1. RaIn2Ga2 in I4/mmm: DFT-r2SCAN formation energy -0.44 eV atom⁻¹
2. hexagonal BiBaCs in No. 194: r²SCAN+rVV10 formation energy -0.94 eV atom⁻¹
3. orthorhombic InMgPS in No. 31: DFT-HSE06 formation energy -0.91 eV atom⁻¹
4. rhombohedral NbSrN2 in No. 166: DFT-r2SCAN formation energy -1.15 eV atom⁻¹